compound & symmetry & method & result \\
\hline
Ni$_{6}$ZnAl$_{5}$ & Cmmm & r²SCAN & interband part of Im ε(ω) at a photon energy of 3 eV 12; interband part of Im ε(ω) at a photon energy of 5 eV 8.3 \\
La2PtO4 & I4/mmm & r²SCAN & interband part of Im ε(ω) at a photon energy of 3 eV 1.4; interband part of Im ε(ω) at a photon energy of 5 eV 4.2 \\
LaMg$_{2}$SnN & P4/mmm & r²SCAN & interband part of Im ε(ω) at a photon energy of 3 eV 15; interband part of Im ε(ω) at a photon energy of 5 eV 8.3 \\
Ti$_{3}$AlO & Pm$\bar{3}$m & r²SCAN & interband part of Im ε(ω) at a photon energy of 0.5 eV 51; interband part of Im ε(ω) at a photon energy of 0.75 eV 41; interband part of Im ε(ω) at a photon energy of 1 eV 23; interband part of Im ε(ω) at a photon energy of 1.25 eV 17; interband part of Im ε(ω) at a photon energy of 1.5 eV 21; interband part of Im ε(ω) at a photon energy of 2 eV 23 \\
Pt$_{6}$CuSn & P4/mmm & r²SCAN & interband part of Im ε(ω) at a photon energy of 0.5 eV 78; interband part of Im ε(ω) at a photon energy of 0.75 eV 44; interband part of Im ε(ω) at a photon energy of 1 eV 39; interband part of Im ε(ω) at a photon energy of 1.25 eV 29; interband part of Im ε(ω) at a photon energy of 1.5 eV 27; interband part of Im ε(ω) at a photon energy of 2 eV 32 \\
vasilite (Pd$_{16}$S$_{7}$) & - & r²SCAN & interband part of Im ε(ω) at a photon energy of 0.5 eV 38; interband part of Im ε(ω) at a photon energy of 0.75 eV 39; interband part of Im ε(ω) at a photon energy of 1 eV 36; interband part of Im ε(ω) at a photon energy of 1.25 eV 29; interband part of Im ε(ω) at a photon energy of 1.5 eV 25; interband part of Im ε(ω) at a photon energy of 2 eV 13 \\
GaSb$_{2}$O$_{6}$ & P4$_{2}$/mnm & r²SCAN & interband part of Im ε(ω) at a photon energy of 0.5 eV 3.1; interband part of Im ε(ω) at a photon energy of 0.75 eV 1.1; interband part of Im ε(ω) at a photon energy of 1 eV 0.92; interband part of Im ε(ω) at a photon energy of 1.25 eV 0.66; interband part of Im ε(ω) at a photon energy of 1.5 eV 0.53; interband part of Im ε(ω) at a photon energy of 2 eV 0.40 \\
La$_{5}$As$_{4}$S & Immm & r2SCAN+rVV10 & interband part of Im ε(ω) at a photon energy of 3 eV 7.0; interband part of Im ε(ω) at a photon energy of 5 eV 7.2 \\
HfAu3 & I4/mmm & r²SCAN & interband part of Im ε(ω) at a photon energy of 3 eV 10; interband part of Im ε(ω) at a photon energy of 5 eV 9.9 \\
ThCd$_{2}$Pb & P4/mmm & r²SCAN & interband part of Im ε(ω) at a photon energy of 0.5 eV 70; interband part of Im ε(ω) at a photon energy of 0.75 eV 52; interband part of Im ε(ω) at a photon energy of 1 eV 35; interband part of Im ε(ω) at a photon energy of 1.25 eV 31; interband part of Im ε(ω) at a photon energy of 1.5 eV 25; interband part of Im ε(ω) at a photon energy of 2 eV 13 \\
YFe$_{2}$B$_{2}$ & I4/mmm & r²SCAN & interband part of Im ε(ω) at a photon energy of 0.5 eV 33; interband part of Im ε(ω) at a photon energy of 0.75 eV 31; interband part of Im ε(ω) at a photon energy of 1 eV 29; interband part of Im ε(ω) at a photon energy of 1.25 eV 27; interband part of Im ε(ω) at a photon energy of 1.5 eV 21; interband part of Im ε(ω) at a photon energy of 2 eV 16 \\
V8Ru & I4/mmm & r²SCAN & interband part of Im ε(ω) at a photon energy of 3 eV 26; interband part of Im ε(ω) at a photon energy of 5 eV 9.4 \\
Hf$_{2}$Al$_{3}$Si$_{2}$ & C2/m & r²SCAN & interband part of Im ε(ω) at a photon energy of 3 eV 23; interband part of Im ε(ω) at a photon energy of 5 eV 12 \\
LaRuSn$_{2}$ & Cmcm & r²SCAN & interband part of Im ε(ω) at a photon energy of 0.5 eV 48; interband part of Im ε(ω) at a photon energy of 0.75 eV 31; interband part of Im ε(ω) at a photon energy of 1 eV 25; interband part of Im ε(ω) at a photon energy of 1.25 eV 20; interband part of Im ε(ω) at a photon energy of 1.5 eV 16; interband part of Im ε(ω) at a photon energy of 2 eV 11 \\
CaIr$_{2}$Ga$_{2}$ & P4/nmm & r²SCAN & interband part of Im ε(ω) at a photon energy of 3 eV 11; interband part of Im ε(ω) at a photon energy of 5 eV 4.9 \\
Sc$_{2}$Pt$_{7}$Al$_{12}$ & P$\bar{6}$ & r²SCAN & interband part of Im ε(ω) at a photon energy of 3 eV 11; interband part of Im ε(ω) at a photon energy of 5 eV 9.8 \\
La2NiBi4 & P-4m2 & r2SCAN+rVV10 & interband part of Im ε(ω) at a photon energy of 3 eV 13; interband part of Im ε(ω) at a photon energy of 5 eV 8.4 \\
PtAg6 & R-3m & r²SCAN & interband part of Im ε(ω) at a photon energy of 0.5 eV 113; interband part of Im ε(ω) at a photon energy of 0.75 eV 31; interband part of Im ε(ω) at a photon energy of 1 eV 13; interband part of Im ε(ω) at a photon energy of 1.25 eV 7.9; interband part of Im ε(ω) at a photon energy of 1.5 eV 7.4; interband part of Im ε(ω) at a photon energy of 2 eV 8.3 \\
Ba2Au6ZnSn & C2/m & r²SCAN & interband part of Im ε(ω) at a photon energy of 3 eV 6.1; interband part of Im ε(ω) at a photon energy of 5 eV 4.5 \\
La$_{2}$SbP & P4/mmm & r2SCAN+rVV10 & interband part of Im ε(ω) at a photon energy of 0.5 eV 9.5; interband part of Im ε(ω) at a photon energy of 0.75 eV 12; interband part of Im ε(ω) at a photon energy of 1 eV 10; interband part of Im ε(ω) at a photon energy of 1.25 eV 9.2; interband part of Im ε(ω) at a photon energy of 1.5 eV 9.5; interband part of Im ε(ω) at a photon energy of 2 eV 8.4 \\
PtZn$_{5}$ & P$\bar{6}$2m & r²SCAN & interband part of Im ε(ω) at a photon energy of 0.5 eV 38; interband part of Im ε(ω) at a photon energy of 0.75 eV 42; interband part of Im ε(ω) at a photon energy of 1 eV 41; interband part of Im ε(ω) at a photon energy of 1.25 eV 26; interband part of Im ε(ω) at a photon energy of 1.5 eV 18; interband part of Im ε(ω) at a photon energy of 2 eV 12 \\
LaAuGa$_{3}$ & Cmcm & r²SCAN & interband part of Im ε(ω) at a photon energy of 3 eV 18; interband part of Im ε(ω) at a photon energy of 5 eV 6.7 \\
SnBi & C2/m & r2SCAN+rVV10 & interband part of Im ε(ω) at a photon energy of 0.5 eV 123; interband part of Im ε(ω) at a photon energy of 0.75 eV 84; interband part of Im ε(ω) at a photon energy of 1 eV 51; interband part of Im ε(ω) at a photon energy of 1.25 eV 38; interband part of Im ε(ω) at a photon energy of 1.5 eV 29; interband part of Im ε(ω) at a photon energy of 2 eV 15 \\
ZrFe$_{4}$Ga & F$\bar{4}$3m & r²SCAN & interband part of Im ε(ω) at a photon energy of 0.5 eV 87; interband part of Im ε(ω) at a photon energy of 0.75 eV 79; interband part of Im ε(ω) at a photon energy of 1 eV 45; interband part of Im ε(ω) at a photon energy of 1.25 eV 27; interband part of Im ε(ω) at a photon energy of 1.5 eV 30; interband part of Im ε(ω) at a photon energy of 2 eV 25 \\
YIrIn2 & Cmcm & r²SCAN & interband part of Im ε(ω) at a photon energy of 3 eV 16; interband part of Im ε(ω) at a photon energy of 5 eV 8.1 \\
CaSnS$_{2}$F & P4/nmm & r2SCAN+rVV10 & interband part of Im ε(ω) at a photon energy of 3 eV 2.0; interband part of Im ε(ω) at a photon energy of 5 eV 4.8 \\
CaZnGe$_{2}$ & P2$_{1}$/m & r²SCAN & interband part of Im ε(ω) at a photon energy of 3 eV 18; interband part of Im ε(ω) at a photon energy of 5 eV 7.8 \\
Ni4ZnB & Immm & r²SCAN & interband part of Im ε(ω) at a photon energy of 3 eV 8.8; interband part of Im ε(ω) at a photon energy of 5 eV 7.2 \\
Sr$_{2}$Pt$_{3}$Zn$_{4}$Sn & P$\bar{4}$m2 & r²SCAN & interband part of Im ε(ω) at a photon energy of 0.5 eV 80; interband part of Im ε(ω) at a photon energy of 0.75 eV 37; interband part of Im ε(ω) at a photon energy of 1 eV 34; interband part of Im ε(ω) at a photon energy of 1.25 eV 22; interband part of Im ε(ω) at a photon energy of 1.5 eV 22; interband part of Im ε(ω) at a photon energy of 2 eV 19 \\
Mg$_{2}$TiCo$_{5}$B$_{2}$ & P4/mbm & r²SCAN & interband part of Im ε(ω) at a photon energy of 0.5 eV 50; interband part of Im ε(ω) at a photon energy of 0.75 eV 28; interband part of Im ε(ω) at a photon energy of 1 eV 26; interband part of Im ε(ω) at a photon energy of 1.25 eV 24; interband part of Im ε(ω) at a photon energy of 1.5 eV 23; interband part of Im ε(ω) at a photon energy of 2 eV 23 \\
SrGa$_{3}$ & P6$_{3}$/mmc & r²SCAN & interband part of Im ε(ω) at a photon energy of 0.5 eV 83; interband part of Im ε(ω) at a photon energy of 0.75 eV 40; interband part of Im ε(ω) at a photon energy of 1 eV 32; interband part of Im ε(ω) at a photon energy of 1.25 eV 21; interband part of Im ε(ω) at a photon energy of 1.5 eV 21; interband part of Im ε(ω) at a photon energy of 2 eV 16 \\
NiAu$_{2}$Zn$_{2}$ & C2/m & r²SCAN & interband part of Im ε(ω) at a photon energy of 0.5 eV 36; interband part of Im ε(ω) at a photon energy of 0.75 eV 23; interband part of Im ε(ω) at a photon energy of 1 eV 18; interband part of Im ε(ω) at a photon energy of 1.25 eV 18; interband part of Im ε(ω) at a photon energy of 1.5 eV 20; interband part of Im ε(ω) at a photon energy of 2 eV 20 \\